At the r2SCAN+U level, CuSbTeO₆ (P3̄1c) shows a principal EFG component Vzz at the Cu site of -1.12 ×10²¹ V/m², a ηQ(Cu) of 0.00, a magnitude of the Cu quadrupole coupling constant of 5.98 MHz, a highest ν_NQR(Cu) of 2.99 MHz, a principal EFG component Vzz at the Sb site of 6.95 ×10²¹ V/m² and a ηQ(Sb) of 0.00.